## Cu2ZnSnSe3S in Cm
MACE-MPA-0 (machine-learned potential) results
cell volume per atom: 23.0 Å^3/atom